Computed values

DFT-r2SCAN gives In-doped m-ZrO2 (P21/c), 6.25 cat% In, with 1.56% compensating O vacancies (clamped to the polar phase's (001) plane at +2% biaxial strain, in its own lowest orientation, one quasi-random Zr30In2O63 cell) (remark: not checked against measurements) a shortest lattice parameter of the pseudocubic cell of 5.172 Å, a length of the middle pseudocubic axis of 5.182 Å and a longest pseudocubic lattice parameter of 5.391 Å.
DFT (LDA) predicts that cation–anion co-doped tetragonal ZrO2 (P42/nmc) with Ta on 3.12% of cation sites and N on 1.56% of anion sites (stress-free, one quasi-random Zr31TaO63N cell) (remark: not checked against measurements) has a shortest lattice parameter of the pseudocubic cell of 5.031 Å, a length of the middle pseudocubic axis of 5.031 Å and a longest pseudocubic lattice parameter of 5.110 Å.
DFT (LDA) predicts that Mg-doped m-HfO2 (P21/c), 3.12 cat% Mg, with 1.56% compensating O vacancies (clamped to the polar phase's (111) plane at +2% biaxial strain, in its own lowest orientation, one quasi-random Hf31MgO63 cell) (remark: not checked against measurements) has a shortest lattice parameter of the pseudocubic cell of 4.892 Å, a length of the middle pseudocubic axis of 5.041 Å and a longest pseudocubic lattice parameter of 5.259 Å.
DFT-r2SCAN predicts that monoclinic (P21/c) HfO2 with Al on 12.5% of the cation sites and compensating vacancies on 3.12% of the O sites, with the dopants filling adjacent cation planes in turn, normal to the polar phase's a axis (stress-free, Hf28Al4O62 cell) (remark: not checked against measurements) has a shortest lattice parameter of the pseudocubic cell of 5.103 Å, a length of the middle pseudocubic axis of 5.120 Å and a longest pseudocubic lattice parameter of 5.247 Å.
DFT-PBEsol gives tetragonal (P42/nmc) HfO2 with Y on 18.8% of the cation sites and compensating vacancies on 4.69% of the O sites (stress-free, one quasi-random Hf26Y6O61 cell) (remark: the tetragonal cell is distorted, and is tetragonal only on average; nearer to cubic than to tetragonal) a shortest lattice parameter of the pseudocubic cell of 5.101 Å, a length of the middle pseudocubic axis of 5.111 Å and a longest pseudocubic lattice parameter of 5.133 Å.
DFT-r2SCAN gives ZrO2 in the monoclinic P21/c structure with 1.56% O-site vacancies, uncompensated (clamped to the polar phase's (001) plane at 0% biaxial strain, in its own lowest orientation, Zr32O63 cell) (remark: not checked against measurements) a shortest lattice parameter of the pseudocubic cell of 5.073 Å, a length of the middle pseudocubic axis of 5.284 Å and a longest pseudocubic lattice parameter of 5.298 Å.
DFT-PBEsol predicts that Sc/Ta co-doped orthorhombic Pbcn HfO2 with 6.25% Sc and 6.25% Ta on the cation sites (stress-free, one quasi-random Hf28Sc2Ta2O64 cell) (remark: not checked against measurements) has a shortest lattice parameter of the pseudocubic cell of 4.889 Å, a length of the middle pseudocubic axis of 5.192 Å and a longest pseudocubic lattice parameter of 5.712 Å.
DFT (LDA) predicts that tetragonal (P42/nmc) ZrO2 doped with Sc on 6.25% of the cation sites, with compensating vacancies on 1.56% and uncompensated vacancies on 1.56% of the O sites (stress-free, one quasi-random Zr30Sc2O62 cell) (remark: not checked against measurements) has a shortest lattice parameter of the pseudocubic cell of 5.025 Å, a length of the middle pseudocubic axis of 5.025 Å and a longest pseudocubic lattice parameter of 5.091 Å.
DFT-r2SCAN gives P42/nmc tetragonal HfO2:N (3.12% of anion sites) with charge-compensating V_O (1.56% of O sites) (clamped to the polar phase's (111) plane at 0% biaxial strain, in its own lowest orientation, Hf32O61N2 cell) (remark: not checked against measurements; the tetragonal cell is distorted, and is tetragonal only on average) a shortest lattice parameter of the pseudocubic cell of 5.083 Å, a length of the middle pseudocubic axis of 5.103 Å and a longest pseudocubic lattice parameter of 5.171 Å.
DFT-r2SCAN predicts that Ca-substituted Pbca HfO2 (antipolar orthorhombic), Ca/(all cations) = 3.12%, compensating O vacancy site fraction = 1.56% (clamped to the polar phase's (111) plane at -2% biaxial strain, in its own lowest orientation, one quasi-random Hf31CaO63 cell) (remark: not checked against measurements) has a shortest lattice parameter of the pseudocubic cell of 4.981 Å, a length of the middle pseudocubic axis of 5.050 Å and a longest pseudocubic lattice parameter of 5.202 Å.
DFT-r2SCAN gives tetragonal (P42/nmc) ZrO2 with Sb on 12.5% of the cation sites and compensating vacancies on 3.12% of the O sites (stress-free, one quasi-random Zr28Sb4O62 cell) (remark: not checked against measurements; the tetragonal cell is distorted, and is tetragonal only on average) a shortest lattice parameter of the pseudocubic cell of 5.107 Å, a length of the middle pseudocubic axis of 5.143 Å and a longest pseudocubic lattice parameter of 5.273 Å.
DFT-PBEsol gives non-polar orthorhombic (Pbcn) HfO2 with Sn on 6.25% of the cation sites (stress-free, one quasi-random Hf30Sn2O64 cell) (remark: not checked against measurements) a shortest lattice parameter of the pseudocubic cell of 4.901 Å, a length of the middle pseudocubic axis of 5.200 Å and a longest pseudocubic lattice parameter of 5.714 Å.